Relaxed structures from a DFT study of Pb on Zn's site in ZnS (F-43m)

They can include metastable forms and reference structures, such as a clean host or a free molecule. Learned potentials proposed many of the starting structures, and made any amorphous part.

A periodic cell (PbS128Zn127, charge +2), relaxed in DD-r2SCAN (18.4% exact exchange):
256
Lattice="-10.7866 10.7866 10.7866 10.7866 -10.7866 10.7866 10.7866 10.7866 -10.7866" pbc="T T T"
S 9.347 9.348 -9.348
Zn 10.852 7.997 -7.997
Zn 7.996 10.853 -7.997
S 9.422 6.725 -6.725
S 6.725 9.422 -6.725
Zn 5.393 5.394 -5.394
Zn 10.789 5.374 -5.374
Zn 8.085 8.085 -5.366
Zn 5.373 10.789 -5.374
S 14.824 4.05 -4.051
S 4.05 14.825 -4.051
S 4.042 4.043 -4.043
S 9.432 4.039 -4.039
S 6.736 6.736 -4.038
S 12.129 6.741 -4.043
S 4.038 9.433 -4.039
S 9.436 9.436 -4.039
S 6.74 12.13 -4.043
Zn 5.42 2.713 -2.713
Zn 10.787 2.693 -2.694
Zn 16.152 2.702 -2.702
Zn 2.713 5.421 -2.713
Zn 8.093 5.394 -2.692
Zn 13.478 5.393 -2.693
Zn 5.394 8.094 -2.692
Zn 10.787 8.087 -2.686
Zn 2.693 10.787 -2.693
Zn 8.087 10.788 -2.686
Zn 5.392 13.479 -2.693
Zn 2.701 16.152 -2.702
S 14.825 1.351 -1.351
S 1.35 14.825 -1.351
S 4.06 1.348 -1.348
S 9.438 1.347 -1.347
S 6.743 4.046 -1.343
S 12.132 4.045 -1.349
S 1.348 4.061 -1.348
S 4.046 6.744 -1.343
S 9.437 6.741 -1.346
S 1.347 9.439 -1.347
S 6.741 9.438 -1.346
S 4.045 12.133 -1.349
Zn 2.79 2.79 -0.066
Pb 0 0 0
Zn 5.431 0 0
Zn 10.786 0 0
Zn 16.142 0 0
Zn 8.101 2.699 -0.001
Zn 13.472 2.699 0.001
Zn 0 5.431 0
Zn 5.413 5.413 -0.003
Zn 10.786 5.393 0
Zn 2.699 8.101 -0.001
Zn 8.093 8.093 -0.001
Zn 0 10.787 0
Zn 5.393 10.787 0
Zn 2.699 13.472 0.001
Zn 0 16.142 0
S 4.06 -1.348 1.348
S 9.438 -1.347 1.347
S 12.134 1.347 1.347
S 17.512 1.348 1.348
S 9.44 4.045 1.349
S 14.829 4.046 1.343
S -1.349 4.061 1.348
S 12.135 6.741 1.346
S -1.348 9.439 1.347
S 4.045 9.441 1.349
S 9.439 9.44 1.348
S 1.347 12.135 1.347
S 6.741 12.136 1.346
S 4.046 14.83 1.343
S 1.348 17.513 1.348
S 14.825 -1.35 1.35
S 1.439 1.439 1.439
S 6.748 1.351 1.35
S 4.061 4.061 1.364
S 1.35 6.748 1.35
S 6.747 6.748 1.354
S -1.351 14.825 1.35
Zn 5.42 -2.713 2.713
Zn 10.787 -2.693 2.693
Zn 16.152 -2.702 2.701
Zn 8.101 -0.001 2.699
Zn 13.471 0.001 2.699
Zn 5.42 2.702 2.701
Zn 10.786 2.693 2.693
Zn 16.152 2.713 2.713
Zn -2.714 5.421 2.713
Zn 2.701 5.421 2.701
Zn 8.094 5.393 2.692
Zn 13.479 5.394 2.692
Zn -0.001 8.101 2.699
Zn 5.392 8.095 2.692
Zn 10.785 8.087 2.685
Zn -2.694 10.787 2.693
Zn 2.693 10.786 2.693
Zn 8.087 10.786 2.685
Zn 0 13.472 2.699
Zn 5.394 13.479 2.692
Zn -2.702 16.152 2.701
Zn 2.713 16.152 2.713
Zn 2.79 -0.066 2.79
Zn -0.067 2.79 2.79
S 4.042 -4.043 4.043
S 9.432 -4.039 4.039
S 6.743 -1.343 4.046
S 12.132 -1.349 4.045
S 9.44 1.349 4.045
S 14.829 1.343 4.046
S -4.043 4.043 4.043
S 12.14 4.039 4.039
S -1.343 6.744 4.046
S 9.443 6.741 4.043
S -4.039 9.433 4.039
S 1.349 9.441 4.045
S 6.74 9.444 4.043
S -1.35 12.133 4.045
S 4.038 12.141 4.039
S 1.342 14.83 4.046
S 14.824 -4.05 4.05
S 1.348 -1.348 4.06
S -1.349 1.348 4.06
S 4.061 1.365 4.061
S 1.364 4.061 4.061
S 6.748 4.05 4.05
S 4.05 6.749 4.05
S -4.051 14.825 4.05
Zn 5.393 -5.394 5.394
Zn 10.789 -5.374 5.374
Zn 2.713 -2.713 5.421
Zn 8.094 -2.692 5.394
Zn 13.478 -2.693 5.392
Zn 0 0 5.431
Zn 5.412 -0.002 5.413
Zn 10.786 0 5.393
Zn -2.714 2.713 5.421
Zn 2.701 2.702 5.421
Zn 8.094 2.693 5.392
Zn 13.479 2.692 5.394
Zn -5.394 5.394 5.394
Zn -0.003 5.413 5.413
Zn 5.392 5.393 5.393
Zn 10.784 5.374 5.374
Zn -2.692 8.094 5.394
Zn 2.692 8.095 5.392
Zn 8.073 8.074 5.365
Zn -5.374 10.789 5.374
Zn 0 10.787 5.393
Zn 5.373 10.784 5.374
Zn -2.693 13.479 5.392
Zn 2.691 13.479 5.394
S 9.422 -6.725 6.725
S 6.736 -4.038 6.736
S 12.129 -4.043 6.74
S 4.046 -1.343 6.743
S 9.437 -1.346 6.741
S 12.135 1.346 6.741
S 1.35 1.351 6.748
S 6.747 1.354 6.748
S -1.343 4.046 6.743
S 9.443 4.043 6.74
S 4.05 4.05 6.748
S -4.038 6.736 6.736
S 1.353 6.748 6.748
S 6.743 6.744 6.744
S 12.151 6.725 6.725
S -6.726 9.422 6.725
S -1.346 9.438 6.741
S 4.043 9.444 6.74
S 9.438 9.439 6.726
S -4.044 12.129 6.74
S 1.345 12.136 6.741
S 6.725 12.151 6.725
Zn 10.852 -7.997 7.996
Zn 10.72 7.997 7.996
Zn 7.996 10.721 7.996
Zn -7.997 10.853 7.996
Zn 8.085 -5.366 8.085
Zn 5.394 -2.692 8.094
Zn 10.787 -2.685 8.087
Zn 2.699 -0.001 8.101
Zn 8.093 0 8.093
Zn -0.001 2.699 8.101
Zn 5.392 2.693 8.095
Zn 10.785 2.685 8.087
Zn -2.692 5.394 8.094
Zn 2.692 5.393 8.095
Zn 8.073 5.366 8.073
Zn -5.366 8.085 8.085
Zn -0.001 8.093 8.093
Zn 5.365 8.074 8.073
Zn -2.686 10.788 8.087
Zn 2.685 10.786 8.087
S 9.347 -9.347 9.347
S -9.348 9.348 9.347
S 6.725 -6.725 9.422
S 4.038 -4.039 9.433
S 9.436 -4.038 9.436
S 1.347 -1.347 9.439
S 6.741 -1.346 9.437
S -1.348 1.347 9.439
S 4.045 1.349 9.441
S 9.439 1.348 9.439
S -4.039 4.039 9.433
S 1.349 4.045 9.441
S 6.74 4.043 9.444
S -6.726 6.725 9.422
S -1.346 6.741 9.437
S 4.043 6.741 9.444
S 9.438 6.726 9.438
S -4.039 9.436 9.436
S 1.347 9.44 9.439
S 6.726 9.439 9.438
Zn 7.996 7.997 10.72
Zn 5.373 -5.374 10.789
Zn 2.693 -2.693 10.787
Zn 8.087 -2.685 10.787
Zn 0 0 10.786
Zn 5.393 0 10.786
Zn -2.694 2.693 10.787
Zn 2.693 2.693 10.786
Zn 8.087 2.685 10.786
Zn -5.374 5.374 10.789
Zn -0.001 5.393 10.786
Zn 5.373 5.374 10.784
Zn -2.686 8.087 10.787
Zn 2.685 8.087 10.786
Zn 7.996 -7.997 10.853
Zn -7.997 7.997 10.853
S 6.74 -4.043 12.129
S 4.045 -1.349 12.132
S 1.347 1.347 12.134
S 6.741 1.346 12.136
S -1.35 4.045 12.132
S 4.038 4.039 12.14
S -4.044 6.741 12.129
S 1.345 6.741 12.136
S 6.725 6.725 12.151
Zn 5.392 -2.693 13.478
Zn 2.699 0.001 13.472
Zn 0 2.699 13.472
Zn 5.394 2.692 13.479
Zn -2.693 5.393 13.478
Zn 2.691 5.394 13.479
S 4.05 -4.05 14.824
S 1.35 -1.35 14.825
S 4.046 1.343 14.83
S -1.351 1.351 14.825
S 1.342 4.046 14.83
S -4.051 4.05 14.824
Zn 0 0 16.142
Zn 2.701 -2.702 16.152
Zn -2.702 2.702 16.152
Zn 2.713 2.713 16.152
S 1.348 1.348 17.512

A periodic cell (PbS128Zn127, charge +1, net moment 1 μB), relaxed in DD-r2SCAN (18.4% exact exchange):
256
Lattice="-10.7866 10.7866 10.7866 10.7866 -10.7866 10.7866 10.7866 10.7866 -10.7866" pbc="T T T"
S 9.437 9.44 -9.438
Zn 10.787 8.093 -8.094
S 6.742 9.437 -6.741
S 9.437 12.132 -6.743
Zn 8.097 8.082 -5.414
S 6.757 6.704 -4.083
S 12.144 6.734 -4.052
S 9.475 9.422 -4.083
S 6.742 12.136 -4.05
S 4.047 4.043 -4.045
S 14.834 4.045 -4.043
Zn 5.364 8.007 -2.78
Zn 8.172 10.814 -2.779
Zn 5.42 13.567 -2.779
Zn 10.787 2.692 -2.693
Zn 16.179 2.697 -2.692
Zn 8.097 5.372 -2.705
Zn 13.487 5.392 -2.693
Zn 10.807 8.082 -2.704
S 6.907 9.271 -1.515
S 3.877 12.302 -1.515
S 12.147 4.031 -1.351
S 9.475 6.703 -1.364
S 9.436 1.348 -1.347
S 20.223 1.347 -1.348
S 4.047 1.35 -1.345
S 1.347 4.043 -1.345
S 6.742 4.045 -1.35
S 17.526 4.044 -1.348
S 4.043 6.736 -1.349
S 12.134 9.437 -1.349
S 4.042 17.529 -1.349
Zn -0.001 0 0
Zn 5.392 0 0
Zn 10.786 0 0
Zn 16.179 0 0
Zn 2.695 2.693 0
Zn 8.089 2.693 0
Zn 13.49 2.689 0.003
Zn 18.867 2.688 -0.002
Zn 5.392 5.377 0
Zn 10.812 5.367 0.005
Zn 2.612 8.007 -0.027
Zn 8.172 8.007 0.028
Pb 5.392 10.787 0.001
Zn 2.612 13.567 0.028
S 9.437 -1.348 1.348
S 1.348 1.348 1.347
S 12.135 1.347 1.348
S 6.737 1.35 1.345
S 9.437 4.043 1.346
S 14.832 4.045 1.348
S 6.742 6.736 1.35
S 12.136 6.741 1.346
S 9.443 9.437 1.35
S 1.342 12.136 1.35
S 4.043 14.837 1.35
S 1.347 17.53 1.346
S 14.834 -1.345 1.351
S 17.524 1.345 1.351
S 4.042 4.045 1.35
S 1.309 6.703 1.365
S -1.35 9.437 1.35
S 3.877 9.271 1.516
S 6.908 12.302 1.516
Zn 5.392 -2.693 2.698
Zn 10.787 -2.692 2.694
Zn 2.704 0.002 2.689
Zn 8.081 -0.002 2.689
Zn 13.482 0 2.693
Zn 18.876 0 2.693
Zn -0.002 2.692 2.694
Zn 5.392 2.693 2.697
Zn 10.784 2.693 2.692
Zn 16.178 2.697 2.693
Zn 2.687 5.372 2.705
Zn 8.097 5.378 2.705
Zn 13.485 5.395 2.692
Zn -0.023 8.082 2.705
Zn 10.8 8.082 2.705
Zn -0.016 13.492 2.705
Zn 2.687 16.195 2.705
Zn 5.42 8.007 2.781
Zn 2.612 10.815 2.781
Zn 8.172 10.759 2.78
Zn 5.364 13.567 2.781
S 4.047 -4.043 4.046
S 14.834 -4.045 4.044
S 1.361 -1.352 4.032
S 6.74 -1.348 4.045
S 12.134 -1.345 4.043
S 4.045 1.348 4.045
S 14.829 1.35 4.045
S 9.424 1.352 4.032
S 6.738 4.043 4.046
S 17.524 4.045 4.044
S 12.126 4.053 4.035
S 9.434 6.745 4.042
S -4.047 9.439 4.045
S -1.351 12.132 4.046
S 1.35 14.829 4.042
S -1.342 17.521 4.035
S 9.445 -4.034 4.053
S 1.34 4.035 4.053
S -1.36 6.734 4.053
S 4.028 6.703 4.084
S 1.309 9.422 4.084
S 6.742 9.437 4.051
S 4.043 12.136 4.051
Zn 5.388 -5.366 5.421
Zn 10.788 -5.391 5.396
Zn 2.7 -2.693 5.392
Zn 8.086 -2.692 5.395
Zn 13.474 -2.705 5.379
Zn 0.026 0.004 5.367
Zn 5.392 0 5.394
Zn 10.759 -0.004 5.367
Zn 16.179 0 5.377
Zn -2.689 2.705 5.379
Zn 2.699 2.692 5.395
Zn 8.085 2.693 5.392
Zn 13.474 2.705 5.372
Zn -0.003 5.391 5.396
Zn 5.397 5.366 5.421
Zn 10.783 5.396 5.391
Zn -2.702 8.093 5.395
Zn 2.687 8.082 5.415
Zn 8.097 8.082 5.409
Zn -5.394 10.787 5.394
Zn -0.028 10.791 5.421
Zn 5.392 10.787 5.41
Zn -2.701 13.479 5.392
Zn 2.687 13.492 5.409
Zn 0.001 16.178 5.392
S 12.137 -4.042 6.745
S 4.044 -1.347 6.743
S 9.435 -1.345 6.742
S 14.829 -1.349 6.737
S 1.349 1.345 6.742
S 6.74 1.347 6.743
S 12.095 1.365 6.704
S -1.352 4.042 6.745
S 9.427 4.053 6.734
S 14.814 4.083 6.704
S -4.049 6.743 6.742
S 6.738 6.741 6.744
S 12.126 6.752 6.734
S -6.742 9.439 6.743
S 4.042 9.437 6.742
S 9.438 9.441 6.744
S -4.047 12.135 6.743
S 1.347 12.132 6.744
S 6.742 12.137 6.742
S -1.342 14.821 6.734
S 9.445 -6.734 6.752
S 6.744 -4.031 6.756
S 4.041 4.031 6.756
S 1.34 6.734 6.753
S -1.363 9.435 6.756
Zn 13.399 -0.028 8.007
Zn 10.787 -8.093 8.095
Zn 8.085 -5.392 8.095
Zn 13.474 -5.408 8.082
Zn 5.39 -2.688 8.099
Zn 10.77 -2.705 8.082
Zn 2.699 0 8.09
Zn 8.085 0 8.09
Zn 0.014 2.705 8.082
Zn 5.395 2.688 8.099
Zn 10.764 2.705 8.082
Zn -2.69 5.408 8.082
Zn 2.699 5.392 8.095
Zn 8.085 5.395 8.094
Zn 13.474 5.415 8.082
Zn -5.395 8.094 8.09
Zn -0.003 8.093 8.095
Zn 5.392 8.09 8.094
Zn 10.784 8.095 8.094
Zn -8.083 10.784 8.099
Zn -2.706 10.789 8.099
Zn 2.695 10.787 8.094
Zn 8.089 10.787 8.094
Zn -5.394 13.48 8.09
S 4.044 -4.044 9.44
S 9.435 -4.045 9.442
S 6.742 -1.345 9.442
S 12.128 -1.349 9.438
S -1.344 1.349 9.438
S 4.042 1.345 9.442
S 9.437 1.35 9.437
S 1.349 4.045 9.442
S 6.74 4.044 9.44
S -4.045 4.05 9.438
S 12.096 4.083 9.423
S -1.349 6.743 9.442
S 4.045 6.742 9.439
S 9.424 6.756 9.435
S -9.439 9.439 9.44
S -4.05 9.436 9.442
S 1.348 9.439 9.439
S 6.737 9.442 9.437
S 4.047 12.132 9.437
Zn 5.392 -5.393 10.787
Zn 10.758 -5.42 10.783
Zn 2.699 -2.697 10.787
Zn 8.085 -2.697 10.787
Zn 0.015 0 10.787
Zn 5.392 0 10.787
Zn 10.769 0 10.787
Zn 2.699 2.697 10.787
Zn 8.085 2.697 10.787
Zn -2.614 2.78 10.759
Zn -5.394 5.41 10.787
Zn 0.026 5.42 10.783
Zn 5.392 5.393 10.787
Zn 10.759 5.42 10.791
Zn -8.092 8.094 10.787
Zn -2.697 8.094 10.787
Zn 2.704 8.099 10.785
Zn 8.081 8.099 10.789
S 9.423 -6.755 12.139
S 6.74 -4.044 12.134
S 4.042 -1.345 12.132
S 1.347 1.35 12.137
S 6.742 1.345 12.132
S 4.044 4.044 12.134
S 9.435 4.045 12.132
S -4.045 6.742 12.137
S 6.74 6.742 12.135
S 1.361 6.755 12.139
S -6.739 9.436 12.132
S -1.311 4.083 12.152
Zn 8.084 -5.395 13.48
Zn 5.394 -2.688 13.475
Zn 2.699 0 13.484
Zn 8.085 0 13.484
Zn 0.02 2.705 13.492
Zn 5.39 2.688 13.475
Zn -2.689 5.415 13.492
Zn 2.7 5.395 13.48
Zn 8.085 5.392 13.479
Zn 5.392 8.09 13.48
S 4.04 -4.031 14.818
S 1.349 -1.345 14.832
S 4.044 1.347 14.831
S 6.744 4.031 14.818
S 1.358 4.053 14.839
S -1.311 1.365 14.87
S -4.03 4.083 14.87
Zn 5.396 -5.366 16.154
Zn 2.699 -2.692 16.179
Zn 0.026 -0.004 16.207
Zn -2.689 2.705 16.202
Zn 2.7 2.693 16.182
Zn 5.388 5.367 16.154
S 1.361 1.352 17.542

A periodic cell (PbS128Zn127), relaxed in DD-r2SCAN (18.4% exact exchange):
256
Lattice="-10.7866 10.7866 10.7866 10.7866 -10.7866 10.7866 10.7866 10.7866 -10.7866" pbc="T T T"
S 9.204 9.205 -9.204
Zn 10.783 8.012 -8.011
Zn 8.011 10.784 -8.011
S 9.422 6.68 -6.68
S 6.68 9.423 -6.68
Zn 5.389 5.389 -5.389
Zn 10.792 5.357 -5.357
Zn 8.079 8.079 -5.38
Zn 5.357 10.793 -5.357
S 14.818 4.054 -4.054
S 9.437 9.437 -4.05
S 4.053 14.818 -4.054
S 4.041 4.042 -4.041
S 9.437 4.023 -4.022
S 6.732 6.733 -4.031
S 12.134 6.741 -4.042
S 4.022 9.437 -4.022
S 6.741 12.135 -4.042
Zn 5.398 2.698 -2.698
Zn 10.79 2.682 -2.682
Zn 16.166 2.707 -2.707
Zn 2.698 5.398 -2.698
Zn 8.092 5.39 -2.693
Zn 13.479 5.396 -2.693
Zn 5.39 8.093 -2.693
Zn 10.785 8.091 -2.7
Zn 2.682 10.791 -2.682
Zn 8.091 10.785 -2.7
Zn 5.396 13.48 -2.693
Zn 2.707 16.167 -2.707
S 4.043 1.351 -1.351
S 1.351 4.044 -1.351
S 9.433 1.342 -1.342
S 14.837 1.349 -1.349
S 6.744 4.046 -1.348
S 12.136 4.043 -1.345
S 4.045 6.744 -1.348
S 9.441 6.743 -1.35
S 1.342 9.434 -1.342
S 6.743 9.441 -1.35
S 4.043 12.136 -1.345
S 1.349 14.837 -1.349
Pb -0.001 0 0
Zn 5.39 0 0
Zn 10.786 0 0
Zn 16.182 0 0
Zn 8.086 2.695 0.001
Zn 13.486 2.695 -0.001
Zn 2.774 2.775 0.003
Zn -0.001 5.39 0
Zn 5.428 5.429 -0.006
Zn 10.786 5.393 0
Zn 2.695 8.086 0.001
Zn 8.104 8.104 -0.004
Zn -0.001 10.787 0
Zn 5.393 10.787 0
Zn 2.695 13.487 -0.001
Zn -0.001 16.183 0
S 9.433 -1.342 1.343
S 14.837 -1.349 1.35
S 6.735 1.349 1.35
S 12.139 1.342 1.343
S 9.436 4.043 1.346
S 14.828 4.046 1.348
S 1.349 6.736 1.35
S 6.763 6.764 1.35
S -1.343 9.434 1.343
S 4.043 9.437 1.346
S 1.342 12.139 1.343
S -1.35 14.837 1.35
S 4.045 14.829 1.348
S 4.043 -1.352 1.352
S 17.529 1.351 1.352
S -1.352 4.044 1.352
S 4.105 4.106 1.364
S 12.131 6.743 1.35
S 9.444 9.444 1.353
S 6.743 12.132 1.35
S 1.351 17.529 1.352
S 1.581 1.581 1.582
Zn 5.398 -2.699 2.699
Zn 10.79 -2.683 2.683
Zn 16.167 -2.707 2.708
Zn 8.086 0.001 2.696
Zn 13.486 -0.001 2.696
Zn 5.406 2.707 2.708
Zn 10.782 2.682 2.683
Zn 16.174 2.698 2.699
Zn -2.699 5.398 2.699
Zn 2.707 5.406 2.708
Zn 8.093 5.396 2.694
Zn 13.48 5.39 2.693
Zn 0.001 8.086 2.696
Zn 5.396 8.094 2.694
Zn 10.787 8.091 2.701
Zn -2.683 10.791 2.683
Zn 2.682 10.782 2.683
Zn 8.091 10.788 2.701
Zn -0.002 13.487 2.696
Zn 5.39 13.48 2.693
Zn -2.708 16.167 2.708
Zn 2.698 16.175 2.699
Zn 2.774 0.003 2.775
Zn 0.002 2.775 2.775
S 4.041 -4.042 4.042
S 9.437 -4.023 4.023
S 1.351 -1.351 4.044
S 6.744 -1.348 4.046
S 12.136 -1.345 4.044
S 9.436 1.345 4.044
S 14.828 1.348 4.046
S -1.352 1.351 4.044
S -4.042 4.042 4.042
S 12.136 4.023 4.023
S -1.349 6.744 4.046
S 9.438 6.741 4.043
S -4.023 9.437 4.023
S 1.345 9.437 4.044
S 6.741 9.439 4.043
S -1.346 12.136 4.044
S 4.022 12.136 4.023
S 1.347 14.829 4.046
S 14.818 -4.054 4.054
S 4.105 1.364 4.106
S 1.363 4.106 4.106
S 6.754 4.054 4.054
S 4.053 6.755 4.054
S -4.055 14.818 4.054
Zn 5.389 -5.389 5.39
Zn 10.792 -5.358 5.358
Zn 2.698 -2.699 5.399
Zn 8.092 -2.693 5.391
Zn 13.479 -2.694 5.397
Zn -0.001 0 5.39
Zn 5.429 -0.006 5.429
Zn 10.786 0 5.394
Zn -2.699 2.698 5.399
Zn 2.707 2.707 5.406
Zn 8.093 2.694 5.397
Zn 13.48 2.693 5.391
Zn -5.39 5.389 5.39
Zn -0.007 5.429 5.429
Zn 5.397 5.397 5.398
Zn 10.78 5.357 5.358
Zn -2.694 8.093 5.391
Zn 2.693 8.094 5.397
Zn 8.088 8.088 5.389
Zn -5.358 10.793 5.358
Zn -0.001 10.787 5.394
Zn 5.357 10.78 5.358
Zn -2.694 13.48 5.397
Zn 2.693 13.48 5.391
S 9.422 -6.68 6.681
S 6.732 -4.032 6.733
S 12.134 -4.042 6.741
S 4.045 -1.348 6.745
S 9.441 -1.35 6.744
S 1.349 1.349 6.736
S 12.131 1.35 6.744
S -1.349 4.045 6.745
S 9.438 4.042 6.741
S -4.032 6.733 6.733
S 6.744 6.745 6.745
S 12.15 6.68 6.681
S -6.681 9.423 6.681
S -1.35 9.441 6.744
S 4.042 9.439 6.741
S 9.435 9.435 6.743
S -4.043 12.135 6.741
S 1.349 12.132 6.744
S 6.68 12.15 6.681
S 6.763 1.349 6.764
S 4.053 4.054 6.755
S 1.349 6.764 6.764
Zn 10.783 -8.012 8.012
Zn 10.789 8.012 8.012
Zn -8.012 10.784 8.012
Zn 8.011 10.79 8.012
Zn 8.079 -5.38 8.08
Zn 5.39 -2.693 8.093
Zn 10.785 -2.7 8.092
Zn 2.695 0.001 8.087
Zn 8.104 -0.004 8.104
Zn 0.001 2.695 8.087
Zn 5.396 2.694 8.094
Zn 10.787 2.7 8.092
Zn -2.694 5.39 8.093
Zn 2.693 5.396 8.094
Zn 8.088 5.388 8.089
Zn -5.381 8.079 8.08
Zn -0.005 8.104 8.104
Zn 5.388 8.088 8.089
Zn -2.701 10.785 8.092
Zn 2.7 10.788 8.092
S 9.204 -9.205 9.205
S -9.206 9.205 9.205
S 6.68 -6.68 9.423
S 9.437 -4.051 9.438
S 4.022 -4.023 9.437
S 1.342 -1.342 9.434
S 6.743 -1.35 9.442
S -1.343 1.342 9.434
S 4.043 1.345 9.437
S 9.444 1.353 9.445
S -4.023 4.023 9.437
S 1.345 4.043 9.437
S 6.741 4.042 9.439
S -6.681 6.68 9.423
S -1.35 6.743 9.442
S 4.042 6.741 9.439
S 9.435 6.743 9.436
S -4.051 9.437 9.438
S 1.352 9.444 9.445
S 6.742 9.435 9.436
Zn 8.011 -8.012 10.784
Zn 5.357 -5.357 10.793
Zn 2.682 -2.682 10.791
Zn 8.091 -2.7 10.786
Zn -0.001 0 10.787
Zn 5.393 0 10.787
Zn -2.683 2.682 10.791
Zn 2.682 2.682 10.783
Zn 8.091 2.7 10.788
Zn -5.358 5.357 10.793
Zn -0.001 5.393 10.787
Zn 5.357 5.357 10.781
Zn -8.012 8.012 10.784
Zn 8.011 8.012 10.79
Zn -2.701 8.091 10.786
Zn 2.7 8.091 10.788
S 6.74 -4.042 12.135
S 4.043 -1.345 12.137
S 1.342 1.342 12.14
S 6.743 1.35 12.132
S -1.346 4.043 12.137
S 4.022 4.023 12.137
S -4.043 6.741 12.135
S 1.349 6.743 12.132
S 6.68 6.68 12.151
Zn 5.396 -2.694 13.48
Zn 2.695 -0.001 13.487
Zn -0.002 2.695 13.487
Zn 5.39 2.693 13.481
Zn -2.694 5.396 13.48
Zn 2.693 5.39 13.481
S 4.053 -4.054 14.819
S 1.349 -1.349 14.838
S -1.35 1.349 14.838
S 4.045 1.348 14.829
S 1.347 4.045 14.829
S -4.055 4.054 14.819
Zn 2.707 -2.707 16.168
Zn -0.001 0 16.184
Zn -2.708 2.707 16.167
Zn 2.698 2.698 16.175
S 1.351 1.351 17.53
